First-principles data

We ran ωB97M-V/SMD//B3LYP-D4 on the second intermediate in the aqueous cleavage of the Ti-O bond of Ti(OH)3-OSi(OH)3 (a cluster model of a silicate of Ti) by HF with H3O⁺ (3 further explicit waters, etchant at 1 mol/L, its parts already together, a path on which the metal first binds the new group; at this point: with the bond whole and a new group other than water on the metal) and found that its Wiberg index of the scissile Ti–O bond to the leaving group is 0.13 and its WBI(Ti–F, new bond) is 0.61. When the first intermediate in the aqueous cleavage of the Ti-O bond of Ti(OH)2F-OTi(OH)3 (a cluster model of TiO2) by H3PO4 (3 further explicit waters, etchant at 1 mol/L, a path on which the metal first binds the new group; at this point: with the bond whole and a new group other than water on the metal) is calculated with ωB97M-V/SMD//B3LYP-D4, the Wiberg index of the scissile Ti–O bond to the leaving group is 1.01. We ran ωB97M-V/SMD//B3LYP-D4 on the first transition state in the aqueous cleavage of the Ti-O bond of Ti(OH)2F-OTi(OH)3 (a cluster model of TiO2) by HF with H3O⁺ (3 further explicit waters, etchant at 1 mol/L, its parts already together, a path on which the metal first binds the new group; at this point: Ti-F forms and H transfer) and found that its Wiberg index of the scissile Ti–O bond to the leaving group is 0.89, its central Ti atomic charge (IAO) is 1.53 e, its IAO-derived partial atomic charge on the O being displaced is -0.73 e and its Wiberg index of the developing Ti···F bond is 0.15.